According to RPBE, the Σ43 (556)[1-10] symmetric tilt grain boundary in bcc W (remark: not checked against measurements) has a work of separation of 4.44 J/m². At the RPBE level, the Σ3 (552)/(112)[1-10] asymmetric tilt grain boundary in fcc Cu (remark: not checked against measurements) shows a work of separation of 2.34 J/m². According to RPBE, the bcc Mo(110)/B/bcc Mo(110) junction with 7.1 B atoms per nm² (bottom-up layer sequence, 0° between close-packed rows) (remark: the same calculation in r2SCAN missed its lab check; an idealized interface) has a work of separation (at the weakest cut) of 4.82 J/m². According to PBEsol, the Σ43 (335)[1-10] symmetric tilt grain boundary in bcc Ta (remark: not checked against measurements; a lower structure may exist; may depend on the cell's size) has a work of separation of 5.05 J/m². At the r2SCAN level, a Σ19 [1-10] symmetric tilt boundary on (116) planes in face-centered cubic Ir (remark: not checked against measurements; the cut leaves faces that lie above the crystal's plain ones; may depend on the cell's size) shows a work of separation of 5.03 J/m². At the PBEsol level, the Σ59 (7-13)[11-2] symmetric tilt grain boundary in diamond-cubic Si (remark: not checked against measurements) shows a work of separation of 2.48 J/m². According to RPBE, symmetric [1-100] tilt GB on the (22-41) plane in hcp Zr (remark: not checked against measurements; may depend on the cell's size; the boundary is a wide layer) has a work of separation of 2.64 J/m². According to RPBE, symmetric [1-100] tilt GB on the (11-27) plane in hcp Ru (remark: not checked against measurements) has a work of separation of 3.78 J/m². At the r2SCAN level, the Σ75 (7-51)[11-2] symmetric tilt grain boundary in CsCl-type RhAl (remark: not checked against measurements) shows a work of separation of 2.78 J/m². According to r2SCAN, the Si-terminated fluorite CoSi2(111) homojunction at an interfacial Cl coverage of 11.4 atoms nm⁻² (listed from the bottom up, close-packed rows parallel, the two leads twinned) (remark: this method missed its lab check; an idealized interface; a small or negative work is unsure) has a work of separation (at the weakest cut) of 0.06 J/m². According to RPBE, the Σ25(430)[001] symmetric tilt GB in fcc Ag (remark: not checked against measurements; may depend on the cell's size) has a work of separation of 1.05 J/m². At the PBEsol level, the Si-terminated fluorite NiSi2(111) / 3.2 O atoms per nm² / Si-terminated fluorite NiSi2(111) junction (listed from the bottom up, close-packed rows parallel, the two leads twinned) (remark: the same calculation in r2SCAN missed its lab check; an idealized interface; the parted faces rebuild) shows a work of separation (at the weakest cut) of 1.80 J/m². According to RPBE, the (332)[1-10] STGB in C11b WSi2 (remark: not checked against measurements) has a work of separation of 2.67 J/m². According to r2SCAN, the (301)[010] STGB in C11b MoSi2 (remark: not checked against measurements) has a work of separation of 3.82 J/m². According to RPBE, the Rh (FCC) Sigma 11 (441)/(-2-25)[1-10] asymmetric tilt GB (remark: not checked against measurements; a lower structure may exist; the work of separation may be too high; may not be converged; may depend on the cell's size) has a work of separation of 3.23 J/m². According to r2SCAN, the Σ9 (114)[1-10] symmetric tilt grain boundary in bcc Fe (remark: not checked against measurements; r2SCAN probably overstates its magnetism) has a work of separation of 3.66 J/m². At the r2SCAN level, the Σ5 (430)/(100)[001] asymmetric tilt grain boundary in CsCl-type RuAl (remark: not checked against measurements; may depend on the cell's size) shows a work of separation of 3.55 J/m². At the PBEsol level, the MnP-type NiSi(010) / 7 O atoms per nm² / MnP-type NiSi(010) junction (listed from the bottom up, close-packed rows parallel) (remark: the same calculation in r2SCAN missed its lab check; an idealized interface) shows a work of separation (at the weakest cut) of 2.08 J/m². At the PBEsol level, the Σ55 (9-52)[11-2] symmetric tilt grain boundary in bcc Nb (remark: not checked against measurements) shows a work of separation of 3.80 J/m². At the PBEsol level, the L12 Al3Sc(111) / 11.5 N atoms per nm² / L12 Al3Sc(111) junction (listed from the bottom up, close-packed rows parallel, the two leads aligned) (remark: the same calculation in r2SCAN missed its lab check; an idealized interface; the parted faces rebuild) shows a work of separation (at the weakest cut) of 2.57 J/m². At the PBEsol level, the Σ31 (7-32)[11-2] symmetric tilt grain boundary in fcc Al (remark: not checked against measurements) shows a work of separation of 1.83 J/m². At the RPBE level, symmetric [1-100] tilt GB on the (22-43) plane in hcp Re (remark: not checked against measurements; may depend on the cell's size) shows a work of separation of 5.10 J/m². According to RPBE, the Mo-terminated A15 Mo3Al(001) / 8.2 F atoms per nm² / AlMo2-terminated A15 Mo3Al(001) junction (bottom-up layer sequence, 0° between close-packed rows) (remark: the same calculation in r2SCAN missed its lab check; an idealized interface; a lower structure may exist) has a work of separation (at the weakest cut) of 1.49 J/m². According to HSE06, the Σ51 (551)[1-10] symmetric tilt grain boundary in diamond-cubic C (remark: not checked against measurements; may not be converged) has a work of separation of 8.55 J/m².